First-principles data

DFT (PBE) run on BaSrOSe in P4/mmm, on the lattice of BaSrOS finished: average nearest-neighbor distance = 2.891 Å, average distance from the Se site to its 6 nearest neighbors = 2.950 Å
PBE+D3(BJ) run on ordered Hf₀.₅Zr₀.₅Cl₄ in P1̄, triclinic, ε_biax = -3.6% in the (100) plane, all other strains zero finished: average nearest-neighbor distance = 2.378 Å, shortest Cl–X distance (X in the first shell) = 2.305 Å, longest center-to-vertex distance in the Cl coordination polyhedron = 2.665 Å
DFT (PBEsol) run on YBCO (YBa2Cu3O7), -4.5% biaxial strain in the (010) plane, other dimensions held finished: average nearest-neighbor distance = 2.017 Å, shortest Y–X distance (X in the first shell) = 2.292 Å, longest center-to-vertex distance in the Y coordination polyhedron = 2.341 Å
r2SCAN+D3(BJ) run on trigonal Se, ε_biax = +3% in the (0001) plane, all other strains zero finished: average nearest-neighbor distance = 2.378 Å, shortest Se–X distance (X in the first shell) = 2.378 Å, longest center-to-vertex distance in the Se coordination polyhedron = 2.378 Å
DFT (PBEsol) run on ordered W₀.₅Mo₀.₅O₃ in P4mm, tetragonal, ε_biax = +2% in the (001) plane, all other strains zero finished: average nearest-neighbor distance = 1.836 Å, shortest O–X distance (X in the first shell) = 1.721 Å, longest center-to-vertex distance in the O coordination polyhedron = 1.930 Å
DFT (PBE) run on LiAsO₂ in R3̄m, rhombohedral, at the lattice parameters of LiSbO₂ finished: average nearest-neighbor distance = 2.317 Å, average distance from the As site to its 6 nearest neighbors = 2.279 Å
DFT (PBEsol) run on AlMn in Pm3̄m, cubic, shear strain of +3% between the [110] and [001] directions finished: average nearest-neighbor distance = 2.489 Å, shortest Mn–X distance (X in the first shell) = 2.489 Å, longest center-to-vertex distance in the Mn coordination polyhedron = 2.560 Å
DFT (PBE) run on Ga4N in Pm-3m, on the lattice of Ni4N finished: average nearest-neighbor distance = 2.020 Å, average distance from the Ga site to the atoms in its nearest-neighbour shell = 2.380 Å
DFT (PBEsol) run on GeBi₂Te₄, 2D form, biaxially strained in plane by -0.8% finished: average nearest-neighbor distance = 2.993 Å, thickness excluding van der Waals radii = 11.20 Å, shortest Bi–X distance (X in the first shell) = 3.020 Å, longest center-to-vertex distance in the Bi coordination polyhedron = 3.216 Å
PBE+D3(BJ) run on ordered PtS₀.₅Se₁.₅ in Cm, monoclinic, ε_biax = +1.6% in the (100) plane, all other strains zero finished: average nearest-neighbor distance = 2.486 Å, shortest S–X distance (X in the first shell) = 2.434 Å, longest center-to-vertex distance in the S coordination polyhedron = 2.454 Å
DFT (PBEsol) run on Zr2SSe3, sheet finished: average nearest-neighbor distance = 2.598 Å, thickness excluding van der Waals radii = 3.366 Å, unit-cell parameter a = 3.611 Å, b = 6.252 Å, average distance from the Zr site to its 6 nearest neighbors = 2.663 Å
r2SCAN meta-GGA run on ordered Cd₀.₂Zn₀.₈S in P3m1, trigonal, ε_biax = +2% in the (0001) plane, all other strains zero finished: average nearest-neighbor distance = 2.372 Å, shortest S–X distance (X in the first shell) = 2.342 Å, longest center-to-vertex distance in the S coordination polyhedron = 2.559 Å
DFT (PBE) run on MoW₃Ge₃Si₅ in Cm, monoclinic, under uniaxial strain of +1.6% in the [001] direction, other dimensions fixed finished: average nearest-neighbor distance = 2.634 Å, shortest W–X distance (X in the first shell) = 2.629 Å, longest center-to-vertex distance in the W coordination polyhedron = 2.782 Å
DFT (PBEsol) run on ZrNbO4 in P4/mmm, +1.12% shear strain between [110] and [001] finished: average nearest-neighbor distance = 2.152 Å, shortest O–X distance (X in the first shell) = 2.147 Å, longest center-to-vertex distance in the O coordination polyhedron = 2.543 Å
DFT (PBEsol) run on AsSbSTe2, sheet, -1.5% biaxial strain in its plane finished: average nearest-neighbor distance = 2.769 Å, thickness excluding van der Waals radii = 6.983 Å, shortest S–X distance (X in the first shell) = 2.659 Å, longest center-to-vertex distance in the S coordination polyhedron = 2.659 Å
DFT (PBEsol) run on V₂Nb₃TaC₆ in C2/m, monoclinic, under uniaxial strain of +1.6% in the [010] direction, other dimensions fixed finished: average nearest-neighbor distance = 2.140 Å, shortest Nb–X distance (X in the first shell) = 2.174 Å, longest center-to-vertex distance in the Nb coordination polyhedron = 2.263 Å
DFT (PBEsol) run on HfSi in Cmmm, orthorhombic, at the lattice parameters of TiSi finished: average nearest-neighbor distance = 2.621 Å, average distance from the Hf site to its 12 nearest neighbors = 2.718 Å
DFT (PBEsol) run on ScLaK₂Te₄ in C2/m, monoclinic, at the lattice parameters of K₂LaYTe₄ finished: average nearest-neighbor distance = 3.145 Å, average distance from the Sc site to its 6 nearest neighbors = 2.995 Å
DFT (PBEsol) run on Al₂Ti₅C₃ in R3̄m, rhombohedral, ε_biax = +1% in the (101̄0) plane, all other strains zero finished: average nearest-neighbor distance = 2.251 Å, shortest C–X distance (X in the first shell) = 2.059 Å, longest center-to-vertex distance in the C coordination polyhedron = 2.190 Å
DFT (PBEsol) run on TiZrHf₂N₄ in R3m, rhombohedral, under uniaxial strain of +1.5% in the [112̄0] direction, other dimensions fixed finished: average nearest-neighbor distance = 2.203 Å, shortest Zr–X distance (X in the first shell) = 2.249 Å, longest center-to-vertex distance in the Zr coordination polyhedron = 2.297 Å
r2SCAN meta-GGA run on ordered Ta₀.₅Nb₀.₅S₄ in P422, tetragonal, shear strain of +3.6% between the [100] and [001] directions finished: average nearest-neighbor distance = 2.241 Å, shortest Nb–X distance (X in the first shell) = 2.545 Å, longest center-to-vertex distance in the Nb coordination polyhedron = 2.594 Å
DFT (PBEsol) run on In2GaAlO6 in Cm, +6.75% shear strain between [001] and [010] finished: average nearest-neighbor distance = 1.915 Å, shortest Ga–X distance (X in the first shell) = 1.928 Å, longest center-to-vertex distance in the Ga coordination polyhedron = 2.201 Å
r2SCAN meta-GGA run on ordered InP₀.₅As₀.₅ in Pmn2₁, orthorhombic, shear strain of +0.75% between the [010] and [001] directions finished: average nearest-neighbor distance = 2.579 Å, shortest In–X distance (X in the first shell) = 2.556 Å, longest center-to-vertex distance in the In coordination polyhedron = 2.641 Å
DFT (PBEsol) run on Cs2PbO3 in Cmcm, +3% biaxial strain in the (001) plane, other dimensions held finished: average nearest-neighbor distance = 2.433 Å, shortest Pb–X distance (X in the first shell) = 2.060 Å, longest center-to-vertex distance in the Pb coordination polyhedron = 2.205 Å